Simulation summary

Within LDA + Kubo-Greenwood on PBEsol geometries, disorder due to antisite defects in orthorhombic titanium disilicide (space group #63) (degree of long-range order η = 0.50, 1 for perfect order, 0 for a random alloy, no lattice vibrations, isotropic average) (remark: not checked against measurements; the lattice partly rebuilt itself on relaxing; a cell changed shape, which a film might not allow) is found to have a residual (zero-temperature) resistivity of 153 uOhm cm.

Within DD-PBE0 on HSE06 geometries, Al_Si–Oᵢ in beta-silicon nitride (space group #176) (charge 0, spin 1/2, about C1 symmetry, nucleus: N with 1 O at 1.44 Å, 2 Si at 1.78 to 1.81 Å and 1 Al at 1.99 Å, 1.44 Å from the atom with the most spin) is found to have a ¹⁴N isotropic hyperfine coupling constant of 1.73 MHz, a nitrogen-14 anisotropic hyperfine parameter (A∥ − a)/2 of 3.43 MHz, a CQ(¹⁴N) of 5.55 MHz and an integrated spin magnetization in the atom's Voronoi volume of 0.044 electrons.

A Ti atom (bonded to 5 N at 2.00 to 2.15 Å and 1 C at 2.15 Å; bonded to the added C; in the electrode's outer plane) at C on O's site (in the electrode's outer plane) in a stack of amorphous HfO2 between TiN(001) electrodes with 5.2 more O per nm² was studied in PBEsol ΔSCF on r2SCAN geometries (remark: atoms' shifts narrowly missed their lab check; one small model of the interface; the stack has a lower, rebuilt form; includes a wider rearrangement of the stack; atoms move off their sites), where its Ti 2p3/2 CEBE (zero at EF, scale calibrated to one measured line) equals 455.81 eV, its Ti 2p binding energy shift with respect to the average peak position within the electrode without the defect equals 0.30 eV, its initial-state component of the Ti 2p binding-energy shift, referenced to the average peak position inside the electrode in the defect-free structure equals 0.09 eV and its Ti 2p BE shift due to core-hole screening, relative to the mean line inside the electrode with the defect absent equals 0.21 eV.

interstitial H in non-crystalline Ga-Zn oxide of metal ratio Ga:Zn = 5:1 (sample #7 (174 atoms), Fermi level at the CBM, relative to ½H₂) was studied in r²SCAN (remark: a learned potential made the glass; not checked against measurements; includes a lasting rearrangement of the glass), where its lowest formation energy over all sites for a hydroxyl next to two trapped electrons at charge -1 equals 0.23 eV.

The etch step (*Ge)2(*GeCl)SiCl → the surface without it + SiCl2(g) (SiCl2 leaving, with its neighbour's Cl) on chlorine-passivated Si₀.₅Ge₀.₅(100)-2×1 surface with a single Cl bonded to every dimer atom (at the Si that starts bonded to Cl at 2.04, Ge at 2.38, Ge at 2.39 and Ge at 2.46 Å, whose 2.39 Å bond breaks, whose 2.38 Å bond breaks, whose 2.46 Å bond breaks, 1.22 nm² cell) was studied in HSE06-D3(BJ)//r2SCAN+rVV10 (remark: r2SCAN+rVV10 missed its lab check on desorption; for the first to leave a perfect terrace; one random arrangement of the alloy), where its ΔE_rxn (to separated products) equals 4.43 eV and its desorption energy of the gas-phase product equals 0.91 eV.

Within r2SCAN on r2SCAN+rVV10 geometries, a free-standing (11-20) film of 10 cation layers cut from wurtzite (P63mc) ZnO (with 1 H2O taken up on each face per 29 Å² cell) (remark: not checked against measurements) is found to have an energy relative to bulk wurtzite (P63mc) and isolated H₂O at 0 K of 82.4 meV per cation.

Within PBEsol ΔSCF on r2SCAN geometries, Ga on Si's site in 4H-SiC (space group P63mc) (4H polytype, charge -1, on the Si site with 4 C at 1.89 to 1.90 Å, atom: C with 3 Si at 1.84 to 1.85 Å and 1 Ga at 2.00 Å, 2.0 Å from the defect) (remark: such values missed their lab check) is found to have a carbon 1s core-electron binding energy minus its value at the same site in the defect-free lattice of -0.88 eV and a C 1s core-level shift with respect to the site-averaged pristine bulk value of -0.85 eV.

An O atom (bonded to 1 In and 3 Zn; 3.10 Å from the defect) at interstitial H (charge -1; as a hydroxyl; nearest metals Zn at 2.4 Å, Zn at 2.6 Å, Zn at 2.7 Å, Zn at 2.7 Å and Zn at 2.9 Å) in In-Zn-O in the amorphous phase (In:Zn at. ratio 1:1) was studied in r²SCAN (remark: not checked against measurements; a learned potential made the glass; it may ionize in a larger cell; metals trap two of the electrons, and in HSE06 such forms are almost never as stable as charge +1; includes a lasting rearrangement of the glass; without the cell's charged background, about 0.2 eV higher per unit of positive charge; with the core hole its sign may differ), where its initial-state O 1s core-level shift (CLS) from the mean O binding energy in the defect-free film equals 0.27 eV and its O 1s binding energy shift in the initial-state approximation, relative to the same atom without the defect equals 0.01 eV.